Simulation summary

fluorinated monoclinic ZrO2(001) at 7.5 bridging F per square nanometre, following adsorption of 1.9 HF per square nanometre (simulation cell with a 1.07 nm² cross-section parallel to the surface) was studied in r2SCAN+rVV10 (remark: from a provisional projection), where its avg. ICOHP of intact Zr–F/Zr–O back bonds, before modification, surface Zr binding 1 added F equals -4.61 eV and its bond-averaged ICOHP after surface treatment for the surviving backbonds to F and O of a surface Zr atom with 1 newly attached F equals -3.79 eV.
a reconstructed, F-bearing fluorinated wurtzite ZnO(10-10) surface with 3.0 HF/nm² adsorbed (simulation cell with a 1.34 nm² cross-section parallel to the surface) was studied in r2SCAN+rVV10 (remark: a rebuilt layer, which a real surface needn't reach; from a provisional projection), where its avg. ICOHP of intact Zn–F/Zn–O back bonds, before modification, surface Zn binding 1 added F equals -1.84 eV and its bond-averaged ICOHP after surface treatment for the surviving backbonds to F and O of a surface Zn atom with 1 newly attached F equals -1.80 eV.
fluorinated monoclinic HfO2(001), with 7.6 bridging F per nm², after replacing 3.8 O per nm² by 2 F each (simulation cell with a 1.05 nm² cross-section parallel to the surface) was studied in r2SCAN+rVV10 (remark: from a provisional projection; the starting surface has a lower form), where its avg. ICOHP of intact Hf–F/Hf–O back bonds, before modification, surface Hf binding 1 added F equals -3.95 eV and its bond-averaged ICOHP after surface treatment for the surviving backbonds to F and O of a surface Hf atom with 1 newly attached F equals -4.61 eV.